Q: What does HSE06 give for a missing silicon atom in alpha-quartz SiO2 in P3_221 (charge -3, spin 1/2, about C1 symmetry, nucleus: Si with 4 O at 1.61 to 1.62 Å, part of the defect, 3.88 Å from the atom with the most spin) (remark: HSE06, which gave the structure, may spread the hole too far; the isotropic part lacks core polarization)?
A: The ²⁹Si A-tensor principal component of least magnitude is 0.21 MHz, the ²⁹Si hyperfine parameter A2 (principal values ordered by magnitude) is 0.29 MHz and the ²⁹Si principal hyperfine coupling constant of largest magnitude is -0.42 MHz.

Task: estimate the HSE06 result for an iron dopant on a silicon site in 4H-SiC (4H polytype, charge +1, spin 3/2, on the hexagonal site of Si, about C3v symmetry, nucleus: Si with 4 C at 1.88 to 1.89 Å, 3.08 Å from the atom with the most spin, mean of 3 alike) (remark: the ground state is unsure; the isotropic part lacks core polarization).
Answer: ²⁹Si A-tensor principal component of least magnitude -1.51 MHz, ²⁹Si hyperfine parameter A2 (principal values ordered by magnitude) -1.84 MHz and ²⁹Si principal hyperfine coupling constant of largest magnitude -4.09 MHz

Q: What does HSE06 give for the vacancy-vacancy pair (v_{O}–v_{Si}) in Si2N2O in Cmc2_1 (charge -3, spin 1/2, about C1 symmetry, nucleus: Si with 3 N at 1.74 to 1.76 Å, with the most spin) (remark: the isotropic part lacks core polarization)?
A: The ²⁹Si A-tensor principal component of least magnitude is -1047 MHz, the ²⁹Si hyperfine parameter A2 (principal values ordered by magnitude) is -1049 MHz and the ²⁹Si principal hyperfine coupling constant of largest magnitude is -1235 MHz.

Task: estimate the HSE06 result for Cd on Si's site in diamond cubic Si in Fd-3m (charge 0, spin 1, about C3v symmetry, nucleus: Si with 4 Si at 2.35 to 2.36 Å, 3.71 Å from the atom with the most spin, mean of 3 alike) (remark: the ground state is unsure; the isotropic part lacks core polarization).
Answer: ²⁹Si A-tensor principal component of least magnitude -3.73 MHz, ²⁹Si hyperfine parameter A2 (principal values ordered by magnitude) -3.88 MHz and ²⁹Si principal hyperfine coupling constant of largest magnitude -9.01 MHz

Q: What does HSE06 give for the vacancy-oxygen pair (v_{Si}–O_{i}) in β-Si3N4 (charge +3, spin 1/2, about C1 symmetry, nucleus: Si with 4 N at 1.71 to 1.89 Å, 2.91 Å from the atom with the most spin) (remark: the isotropic part lacks core polarization)?
A: The ²⁹Si A-tensor principal component of least magnitude is -6.86 MHz, the ²⁹Si hyperfine parameter A2 (principal values ordered by magnitude) is -7.61 MHz and the ²⁹Si principal hyperfine coupling constant of largest magnitude is -13.8 MHz.

Task: estimate the HSE06 result for the vacancy-vacancy pair (v_{Ge}–v_{Si}) in zinc blende SiGe (an ordered alloy, charge -1, spin 1/2, about C1 symmetry, nucleus: Si with 3 Ge at 2.47 to 2.61 Å and 2 Si at 2.78 to 2.82 Å, 4.41 Å from the atom with the most spin) (remark: the ground state is unsure; sensitive to the k-mesh; rough, as it's sensitive to the k-mesh; the isotropic part lacks core polarization).
Answer: ²⁹Si A-tensor principal component of least magnitude -41.8 MHz, ²⁹Si hyperfine parameter A2 (principal values ordered by magnitude) -47.3 MHz and ²⁹Si principal hyperfine coupling constant of largest magnitude -50.3 MHz